binding of C₂H₆O₂ to [Ce(H₂O)₈]³⁺ in water to give [Ce(C₂H₆O₂)(H₂O)₆]³⁺ and 2 H₂O, ligand, in any protonation state: ethylene glycol | r²SCAN-D4/SMD//B3LYP-D4 with no outer waters (remark: the same calculation in ωB97M-V/SMD missed its lab check; the method's mean absolute error on like measurements is 10.1 log units; Ce's f orbital was held fixed, which can move it by several kJ/mol) | lg K for complex formation at 25 °C -0.4
the aqueous equilibrium [Au(C3H3O4)(OH)(H2O)2]⁺ + C3H2O4²⁻ ⇌ [Au(C3H2O4)2]⁻ + 3 H2O, ligand, in any protonation state: malonate | r²SCAN-D4/SMD//B3LYP-D4 with 12 explicit outer waters (remark: the same calculation in ωB97M-V/SMD missed its lab check; the method's mean absolute error on like measurements is 2.9 log units) | lg K for complex formation at 25 °C 6.1
reaction [Ge(H₂O)₄]²⁺ + H₂PO₄⁻ ⇌ [Ge(H₂PO₄)(H₂O)₂]⁺ + 2 H₂O in aqueous solution, ligand, in any protonation state: phosphate | PBE0-D3(BJ)/SMD//B3LYP-D4 with 12 explicit outer waters (remark: the same calculation in ωB97M-V/SMD missed its lab check; the method's mean absolute error on like measurements is 3.3 log units) | lg K for complex formation at 25 °C 5.1
binding of C₃H₂O₄²⁻ to [Fe(C₃H₂O₄)₂(H₂O)₂]⁻ in water to give [Fe(C₃H₂O₄)₃]³⁻ and 2 H₂O, ligand, in any protonation state: malonate | ωB97M-V/C-PCM//B3LYP-D4 with no outer waters (remark: the same calculation in ωB97M-V/SMD missed its lab check) | lg K for complex formation at 25 °C 17.4
reaction [Au(C₂O₄)(H₂O)₂]⁺ + C₂O₄²⁻ ⇌ [Au(C₂O₄)₂]⁻ + 2 H₂O in aqueous solution, ligand, in any protonation state: oxalate | PBE0-D3(BJ)/SMD//B3LYP-D4 with 12 explicit outer waters (remark: the same calculation in ωB97M-V/SMD missed its lab check; the method's mean absolute error on like measurements is 3.3 log units) | lg K for complex formation at 25 °C 6.2
NH₂OH binding to [Pt(NH₂OH)(H₂O)₃]²⁺ in water (giving [Pt(NH₂OH)₂(H₂O)₂]²⁺ + H₂O), ligand, in any protonation state: hydroxylamine | PBE0-D3(BJ)/SMD//B3LYP-D4 with no outer waters (remark: the same calculation in ωB97M-V/SMD missed its lab check; the method's mean absolute error on like measurements is 10.0 log units) | lg K for complex formation at 25 °C 13.4